First-principles data

We ran EAM (force field) on Co₃Fe in P6₃/mmc, #194 (remark: without LO-TO splitting) and found that its ω_max(Γ) is 310 cm⁻¹.
We ran HSE06 hybrid DFT on Pb₃Pd₂Zr in Fmm2, #42 (remark: without LO-TO splitting) and found that its ω_max(Γ) is 158 cm⁻¹.
When Al₂GaO₆Sc in P3̄m1, #164 is calculated with DFT (PBEsol) (remark: without LO-TO splitting), the ω_max(Γ) is 753 cm⁻¹.
We ran PET-OMAD-S (machine-learned potential) on AgCa₂ in P6̄2m, #189 (remark: without LO-TO splitting) and found that its ω_max(Γ) is 205 cm⁻¹.
We ran MACE-MPA-0 (machine-learned potential) on Ga₂Sr in P6/mmm, #191 (+3% strain applied along the [11̄00] axis) (remark: without LO-TO splitting) and found that its ω_max(Γ) is 179 cm⁻¹.
When a sheet of PbFI is calculated with DFT-LDA (remark: without LO-TO splitting), the ω_max(Γ) is 350 cm⁻¹.
When a nanosheet of GeSeTe (under an in-plane biaxial strain of -1%) is calculated with r2SCAN meta-GGA (remark: without LO-TO splitting), the ω_max(Γ) is 248 cm⁻¹.
We ran EAM (force field) on WPt5 in P-62m (remark: without LO-TO splitting) and found that its ω_max(Γ) is 148 cm⁻¹.
We ran HISS on Cu6AlGe in P4/mmm (remark: without LO-TO splitting) and found that its ω_max(Γ) is 275 cm⁻¹.
We ran MACE-MPA-0 (machine-learned potential) on Ir₃SnY₃ in Cmcm, #63 (remark: without LO-TO splitting) and found that its ω_max(Γ) is 180 cm⁻¹.
When Fe₇Ga₃ in C2/m, #12 is calculated with MACE-MPA-0 (machine-learned potential) (remark: without LO-TO splitting), the ω_max(Γ) is 233 cm⁻¹.
We ran PET-OMat-S (machine-learned potential) on Ga₂In₂N₅Sc in R3m, #160 (remark: without LO-TO splitting) and found that its ω_max(Γ) is 648 cm⁻¹.